Computed values

Compound; Case; Theory; Remark; Result
OH-terminated anatase TiO2(001) (4.7 terminal OH nm⁻²); C atom (bonded to 2 H, O and C) of intact adsorbed EtOH, surface coverage 0.78 nm⁻²; r2SCAN ΔSCF on r2SCAN+rVV10 geometries; "not checked against measurements; the real surface's full reconstruction is left out"; "C 1s XPS binding-energy shift from gaseous ethanol C bonded to 2 H, O and C -0.04 eV; initial-state part of the C 1s shift (relative to C bonded to 2 H, O and C in gaseous EtOH) 1.28 eV; final-state (screening) part of the C 1s shift (relative to C bonded to 2 H, O and C in gaseous EtOH) -1.32 eV"
β-Si3N4(0001) (6.0 NH2/nm², 6.0 NH/nm²); "C atom (in C12H30HfN3; bonded to 2 H, N and C; one of 6 alike) of the adsorbed product of the step N-H* + Hf(NEt2)4 → N-Hf(NEt2)3* + HNEt2, surface coverage 0.67 nm⁻²"; HSE06 ΔSCF on r2SCAN+rVV10 geometries; "not checked against measurements; the product may have lower forms"; core-level C 1s binding-energy shift (relative to C bonded to 2 H, N and C in gaseous Hf(NEt2)4, a mean over 8 such atoms) -1.29 eV
(101) surface of α-cristobalite SiO2 with a single-silanol density of 4.9 nm⁻²; "C atom (bonded to 3 H and C; one of 2 alike) of intact adsorbed Mg(EtCp)2, surface coverage 0.61 nm⁻²"; PBEsol ΔSCF on r2SCAN+rVV10 geometries; not checked against measurements; core-level C 1s binding-energy shift (relative to C bonded to 3 H and C in gaseous Mg(EtCp)2, a mean over 2 such atoms) -0.86 eV
(-111)-oriented monoclinic HfO2 with a hydroxylated surface holding 2.3 terminal OH, 2.3 bridged OH and 2.3 H2O per square nanometre; C atom (bonded to 2 O and C) of intact adsorbed acetic acid, surface coverage 0.76 nm⁻²; HSE06 ΔSCF on r2SCAN+rVV10 geometries; "not checked against measurements; at best metastable, as a reacted form is lower; less sure, as electrons probably drifted into a level that the hole pulls down"; C 1s CLS vs. the C site with 2 O and one C as bonded neighbors in gas-phase AcOH -0.95 eV
pristine molybdenum (110) substrate; "C atom (bonded to 2 H, N and C; one of 2 alike) of intact adsorbed HNEt2, surface coverage 0.89 nm⁻²"; r2SCAN ΔSCF on r2SCAN+rVV10 geometries; not checked against measurements; "core-level C 1s binding-energy shift (relative to C bonded to 2 H, N and C in gaseous HNEt2, after adding the adsorbate-free surface's work function) -0.56 eV; initial-state part of the C 1s shift (relative to C bonded to 2 H, N and C in gaseous HNEt2, after adding the adsorbate-free surface's work function) 1.75 eV; final-state (screening) part of the C 1s shift (relative to C bonded to 2 H, N and C in gaseous HNEt2, after adding the adsorbate-free surface's work function) -2.31 eV"
hydroxylated α-Al2O3(1-102), with 4.1 terminal OH and 4.1 bridging OH per nm²; "C atom (in C2H6Al; bonded to 3 H and Al, and to Al of the surface) of reacted AlMe3 (split into C2H6Al (on Al and O) and CH3 (on Al)), coverage 0.82 per nm²"; r2SCAN ΔSCF on r2SCAN+rVV10 geometries; "not checked against measurements; other products may be lower"; "C 1s core-level shift with respect to C bound to 3 H and Al in gaseous TMA -0.66 eV; C 1s XPS binding energy shift due to initial-state effects, relative to C attached to 3 H and Al in trimethylaluminum (TMA) vapor 0.55 eV; C 1s CLS final-state contribution (ref. C bonded to 3 H and Al, gaseous TMA) -1.21 eV"
hydroxylated hexagonal La2O3(0001), with 10.0 OH per nm²; "C atom (in C7H12NOZr; bonded to 3 H and N; one of 2 alike) of the adsorbed product of the step O-Zr(C5H5)(NMe2)2* + H2O → O-Zr(C5H5)(NMe2)(OH)* + HNMe2 (earlier: ZrCp(NMe2)3 binds at O-H and loses NMe2 as HNMe2), coverage 0.83 per nm²"; HSE06 ΔSCF on r2SCAN+rVV10 geometries; "not checked against measurements; one of several forms of this termination; the surface is metastable, as it has a lower form; the product may have lower forms; a little less sure, as it converged slowly"; XPS chemical shift of C 1s relative to carbon bonded to 3 H and N in gaseous cyclopentadienyl tris(dimethylamino)zirconium -1.62 eV
clean TiN(100) slab; "C atom (in C9H17N2Zr; bonded to 3 H and N; one of 4 alike) of the adsorbed product of the step ZrCp(NMe2)3 → Zr(C5H5)(NMe2)2* + NMe2*, surface coverage 0.86 nm⁻²"; r2SCAN ΔSCF on r2SCAN+rVV10 geometries; "not checked against measurements; the program warned about the relaxation's electronic state; the product may have lower forms; the hole is probably overscreened in this small cell"; "C 1s XPS chemical shift vs. C bonded to 3 H and N in gas-phase CpZr[N(CH3)2]3 (adsorbate-free surface work function added) -1.63 eV; final-state (screening) part of the C 1s shift (relative to C bonded to 3 H and N in gaseous ZrCp(NMe2)3, after adding the adsorbate-free surface's work function) -1.98 eV"